* LuTaO4 (space group P21): DFT-HSE06 computed smallest direct gap 4.932 eV
* ordered Cd$_{0.8}$Hg$_{0.2}$S (space group R3m, No. 160): PW91 electron effective mass 0.09 m_e
* Cd3 Cu1 O6 Sn2 (space group P4mm, No. 99): rVV10 density 6.355 g/cm³, mean distance to the nearest neighbour 2.210 Å, lattice constant a 4.088 Å, lattice constant c 11.48 Å, mean distance from the Cu site to its 4 nearest neighbours 2.054 Å
* Al1 Nb4 Te8 (space group F-43m, No. 216), +1.5% isotropic strain within the (111) plane: DFT-PBEsol density of states within about 0.4 eV of the Fermi level 0.530 states/eV per atom, energy relative to the unstrained cell 2.803 meV/atom, mean in-plane stress, positive in tension 1.498 GPa
* CdZnTe2 (space group R3m): DFT-r2SCAN energy relative to the P-4m2 structure 8.17 meV/atom
* Al2B4N3P3 (space group Cm): DFT-PBEsol density 3.083 g/cm³, mean distance to the nearest neighbour 1.759 Å, lattice constant a 11.45 Å, lattice constant b 3.011 Å, lattice constant c 7.541 Å, β of the conventional cell 105.9 °
* Cd1 O4 Sn1 Zn1 (space group Imma, No. 74), +0.8% isotropic strain within the (010) plane: PET-MAD-S 1.6 (machine-learned potential) volume 12.9 Å³/atom
* B1 In1 N2 (space group R3m, No. 160): r2SCAN+SOC volume 10.5 Å³/atom